compound & case & method & remark & result \\
\hline
amorphous In-Ga-Zn oxide (In:Ga:Zn = 1:1:2) & O atom (of a hydroxyl; neighbours Ga at 1.97 Å (which has 5 O), Zn at 2.10 Å (4 O), Zn at 2.21 Å (4 O); H at 0.971 Å; 0.97 Å from the defect) at interstitial H (charge +1; as a hydroxyl; nearest metals Ga at 2.3 Å, Zn at 2.4 Å, Zn at 2.5 Å, Zn at 2.6 Å and In at 3.1 Å) & HSE06 on r²SCAN geometries & such values missed their lab check; a learned potential made the glass & quadrupole coupling C_Q of ¹⁷O -5.55 MHz; field-gradient asymmetry η 0.44 \\
ZnO (zinc monoxide) & oxygen monovacancy next to an oxygen monovacancy, spin-polarized, total moment 0 μB at charge state +2 and 1 μB at charge state +1 & HSE06 & one charge is never the lowest (negative U); from an extrapolated curve; such values missed their lab check & relaxation energy (charge +1, from the geometry of charge +2) 1.00 eV; Huang Rhys factor (charge +1, from the geometry of charge +2) 57 \\
clean α-Al$_2$O$_3$(0001) surface & O atom (bonded to H and C) of intact adsorbed HCOOH, surface coverage 0.73 nm⁻² & r²SCAN ΔSCF on r²SCAN+rVV10 geometries & at best metastable, as a reacted form is lower & initial-state part of the O 1s shift (relative to the substrate's own line) 4.68 eV \\
a-InGaZnO$_4$ (cooling rate 270 K/ps) & Ga atom (bonded to 5 O; 2.58 Å from the defect) at interstitial H (charge -1; as a hydroxyl; nearest metals Ga at 2.2 Å, Ga at 2.3 Å, Ga at 2.6 Å, Zn at 2.7 Å and Ga at 2.8 Å) & r2SCAN & such values missed their lab check; a learned potential made the glass; metals trap two of the electrons, and in HSE06 such forms are almost never as stable as charge +1; includes a lasting rearrangement of the glass & quadrupole coupling C_Q of ⁷¹Ga -21.5 MHz; field-gradient asymmetry η 0.76 \\
gas-phase bond fission of AlFCl yielding AlCl + F & - & ωB97M-V//ωB97X-D3(BJ) & not checked against measurements & bond dissociation energy at 0 K 4.43 eV \\
the gas-phase dissociative ionization e⁻ + SnH3(iPr) → SnH2(iPr) + H⁺ + 2 e⁻ & - & r²SCAN-D4//ωB97X-D3(BJ) & not checked against measurements & thermochemical threshold energy at 0 K 16.69 eV \\
aqueous cleavage of the Ga-O bond of Ga(OH)2(H2O)-OZn(OH)(H2O)2 (a cluster model of an oxide of In, Ga, Zn or Sn, such as IGZO or ITO) by OH⁻ & 3 additional explicit water molecules, 1 M etchant, hydrolysis & ωB97M-V/SMD//B3LYP-D4 & this method missed its lab check; includes the metal's uptake of water; the metal may hold too few waters; forms with a further bridge, which can be much lower, were left out & Gibbs energy of the reactant complex relative to the separated reactants (25 °C) -30.5 kJ/mol; Gibbs energy of the transition state relative to the separated reactants (Ga-O breaks, 25 °C) 6.7 kJ/mol; Gibbs energy of the product complex relative to the separated reactants (25 °C) -20.6 kJ/mol \\
adsorbate-free monoclinic HfO$_2$($\bar{1}$11) surface & ordered monolayer of the phosphonic acid C11H25O3P (R-PO(OH)2 → RPO3H* + H*, R = undecyl, H* on a surface anion), surface density 4.58 molecules per nm², 2 in each cell & optB88-vdW on rev-vdW-DF2 geometries & not checked against measurements; a proton has passed between the heads, so the equation gives their average form & reaction energy per molecule (from the uncoated surface and the gas, negative if favourable) -3.93 eV \\
CH$_3$F/Ru(0001) adsorption system & - & detailed balance with unit sticking on optB88-vdW//rev-vdW-DF2 & the same calculation in rev-vdW-DF2 missed its lab check on binding energies & log10 of the desorption rate constant in s⁻¹ (200 °C) 11.5; log10 of the desorption rate constant in s⁻¹ (300 °C) 11.9; log10 of the desorption rate constant in s⁻¹ (400 °C) 12.2 \\
HfF4 adsorbed on bare α-MoO3(010) & coverage 0.77 per nm², intact & HSE06-D3//r²SCAN+rVV10 & not checked against measurements & adsorption energy (negative if bound) -0.70 eV \\
electron-impact fragmentation of Zn(GeH$_3$)Cl gas into the cation Zn(GeH$_3$)⁺ and the atomic anion Cl⁻ & - & B2GP-PLYP-D3(BJ)//ωB97X-D3(BJ) & not checked against measurements & thermochemical threshold energy at 0 K 7.76 eV \\
p(2×2)-O/Ir(111) (0.25 ML, fcc hollow) & C atom (bonded to 3 H and C; one of 2 alike) of intact adsorbed iPrOH, surface coverage 0.98 nm⁻² & PBEsol ΔSCF on r²SCAN+rVV10 geometries & not checked against measurements; the hole is probably overscreened in this small cell & core-level C 1s binding-energy shift (relative to C bonded to 3 H and C in gaseous iPrOH, after adding the adsorbate-free surface's work function) -0.26 eV \\